Computed values

| Crystal | Theory | Remark | Result |
|---|---|---|---|
| P63/mmc VP(10-10) on Cmce Ga(001) | r²SCAN+rVV10 | - | W_sep 1.61 J/m²; shortest interatomic distance across the interface 2.33 Å; work function difference (film minus the substrate) 0.638 eV |
| Im-3m Ta(110) on P-421m BaTe3(100) | r²SCAN+rVV10 | this method failed a lab check: work of separation | W_sep 2.73 J/m² |
| RbErS2 (0001) (R-3m) grown on InP (111)B (F-43m), fit 2 | r²SCAN+rVV10 | - | W_sep 0.757 J/m²; shortest interatomic distance across the interface 2.62 Å; interface dipole Δ -3.59 eV |
| Ni3Se2 (10-11) (R32) grown on PdS (001) (P4_2/m) | r²SCAN+rVV10 | this method failed a lab check: work of separation | W_sep 1.12 J/m² |